Simulation summary

[DFT (r2SCAN)] zinc-blende silver bromide: maximum longitudinal piezoelectric stress coefficient = 0.37 C/m², maximum piezoelectric voltage constant g33 = 556.8 mV m/N, hydrostatic piezoelectric coefficient dh = 0.0 pC/N, maximum electromechanical coupling coefficient k_t² = 6.0 %, largest squared coupling factor of the thickness-shear mode = 30.7 %, highest e31,f of a substrate-clamped film = 0.48 C/m²
[DFT (r2SCAN)] rhodium vanadate (space group Pnc2, orthorhombic): atomic volume = 10 Å³ per atom
[r²SCAN+U] BaLa2MnO6 (space group Cmc2_1, orthorhombic): formation energy per atom = -3.0 eV per atom
[r²SCAN+rVV10] BiGaTiS5 (space group P-1, triclinic): atomic volume = 23 Å³ per atom
[DFT (r2SCAN)] Er2Ga3N5 (space group Pmn2_1, orthorhombic), treated as non-magnetic: atomic volume = 13 Å³ per atom
[DFT (r2SCAN)] Gd2Mg2O5 (space group Cmcm): maximum local moment m_max = 6.84 μ_B, Js = 0.00 T, E(lowest non-FM order) − E(FM) = -2 meV per magnetic atom
[hybrid DFT (HSE06)] Ni2SiO5 (space group C2/m, monoclinic): formation energy per atom = -1.7 eV per atom
[r²SCAN+U] FeVO2(OH)2 (space group Pm, monoclinic): mass per unit volume = 4.31 g/cm3, energy above the lowest-energy combination of other phases = 11 meV per atom
[DFT (PBEsol)] A15 triniobium aluminide(221) surface: vacuum work function = 4.0 eV
[DFT (r2SCAN)] Fe2NiPt (space group P4/mmm), (100) surface: surface energy = 2.3 J m⁻²
[r²SCAN+U] AlMo5O9 (space group P-3, trigonal): formation energy per atom = -2.1 eV per atom
[DFT (r2SCAN)] TiTa3C (space group Amm2, orthorhombic): magnetization M = 0.0 μ_B/atom
[DFT (r2SCAN)] Mg2Al4ZrSiN8 (space group P1): mass per unit volume = 3.57 g/cm3
[r²SCAN+rVV10] TiCu3P2 (space group P2_1/c, monoclinic): magnetization M = 0.0 μ_B/atom
[DFT (r2SCAN)] SrCeEuYBi2Au2O12 (space group P1, triclinic): mass per unit volume = 8.32 g/cm3, energy above the lowest-energy combination of other phases = 69 meV per atom, cohesive energy = 5.01 eV per atom
[r²SCAN+rVV10] ScBi3As4 (space group Pc, monoclinic): mass per unit volume = 7.65 g/cm3, energy above the lowest-energy combination of other phases = 55 meV per atom, cohesive energy = 3.39 eV per atom, N(EF) = 0.13 per eV per atom